First-principles data

Sr2RuIrO6 (R-3), (10-11) surface, ending in Ir over O by r²SCAN → WF 4.57 eV